| Formula | Symmetry | System | Functional | Remark | Result | experiment |
|---|---|---|---|---|---|---|
| BaCaIrGa | R3m | (11-20) surface, 8.6 Å film | DFT (LDA) | - | work function 2.26 eV | - |
| TiV$_5$Sb$_2$ | P$\bar{4}$m2, #115 | Si replacing Sb, 1 in 8 | optB88-vdW | doubtful: it includes the strain energy of another functional's geometry | substitution energy -1.05 eV | - |
| Heusler MnCo$_2$Ge | - | - | AM05 | - | density of states within about 0.4 eV of the Fermi level 0.438 states/eV per atom; spin polarisation near the Fermi level 54.55 %; largest spin moment on one atom 2.891 μB | ordered moment = 3.61 μB (for Mn, spin moment, neutron scattering) |
| CdAt$_3$ | C2, #5 | neutral vacancy on the At sublattice (site 3 of 4), 32-atom cell | DFT-r2SCAN | - | mean outward shift of the defect site's first shell of neighbours -0.422 Å; largest shift of a host atom 1.079 Å | - |
| HfPd6Al | P4/mmm | - | DFT-HSE06 | - | density of states within about 0.4 eV of the Fermi level 0.241 states/eV per atom | - |
| NaLi$_2$Sc$_6$Nb$_3$N$_{12}$ | Fmm2, #42 | - | sX-LDA | - | computed band gap 1.46 eV | - |
| Hf$_5$Ge$_3$ | P6$_3$/mcm, #193 | Be replacing Ge, 1 in 12 | PET-OMat-S (machine-learned potential) | - | substitution energy 1.54 eV | - |
| Cd$_2$Ge$_2$P$_3$As | C2, #5 | Si replacing As, 1 in 4 | DFT-HSE06 | - | computed widest gap near the Fermi level 0.753 eV; computed gap between filled and empty levels 0.389 eV; net spin moment of the cell 0.999 μB; largest spin moment on one atom 0.189 μB | - |
| AgNiO$_2$ | C2/m, #12 | (100) face, 10.4 Å film | DFT-HSE06 | doubtful: this k-mesh is coarse for a metal | ionization potential 6.08 eV | - |
| ZrSnTe$_4$ | Cmc2$_1$, #36 | sheet, 2 layers | HSE12 | - | electron affinity 3.86 eV | - |
| Bi$_2$Sb$_2$S$_3$Te$_3$ | P2/m, #10 | sheet, 3 layers | PET-MAD-S 1.6+D3(BJ) (machine-learned potential) | - | cleavage energy 0.30 J/m2 | - |
| Ge$_2$SnTe$_4$ | C2/m, #12 | (110) face, 3.9 Å film | DFT-HSE06 | doubtful | density of states within about 0.2 eV of the Fermi level 0.413 states/eV per atom | - |
| ZrTa$_2$WC$_4$ | C2/m, #12 | - | PET-OMat-S (machine-learned potential) | - | formation energy -0.52 eV/atom | - |
| Al$_2$Ga$_4$N$_2$P$_3$As | P1, #1 | - | PET-OMat-S+D3(BJ) (machine-learned potential) | - | shear modulus (Hill average) 54.60 GPa; Young's modulus (Hill average) 138.1 GPa; highest zone-centre vibration of the computed cell 549.1 cm⁻¹; energy of mixing from Ga6N2P3As and Al6N2P3As in the Cm structure 23.88 meV/atom; Poisson's ratio (Hill average) 0.264; Vickers hardness (empirical estimate) 8.244 GPa | - |
| Hf3Nb2C3N2 | - | (110) film, about 9 Å thick (on the ordered crystal's own axes), with B for the outermost C | DFT-HSE06 | - | density of states within about 0.2 eV of the Fermi level 0.193 states/eV per atom | - |
| Mn$_4$FeGe$_3$ | P$\bar{3}$1m, #162 | - | DFT-HSE06 | - | density of states within about 0.4 eV of the Fermi level 0.292 states/eV per atom; spin polarisation near the Fermi level -21.39 %; largest spin moment on one atom 3.803 μB | - |